Calculated properties

At the TASK level, complex of one oxygen vacancy and 2 fluorine atoms near the m-HfO2(001)/a-SiO2 interface (within monoclinic HfO2, 0.2 Å away from interface no. 1) (remark: one site in one model; a metastable level in HSE06; includes a wider rearrangement of the stack; the same calculation in HSE06 missed its lab check) shows a (0/-1) charge transition level above the VBM of monoclinic HfO2 of 5.29 eV and a (-1/-2) charge transition level above the VBM of monoclinic HfO2 of 5.10 eV.